* tetragonal CsRbSnI4 (I4mm, No. 107): r2SCAN+rVV10 mn* parallel to the (001) plane 0.14 m_0, c-axis electron effective mass 10 m_0
* Sb2Se (P1): r2SCAN+rVV10 electron effective mass along a direction 15° from [1−10] 0.15 m_0, electron effective mass along a direction 24° from [101] 0.30 m_0, electron effective mass along a direction 4° from [11−1] 1.3 m_0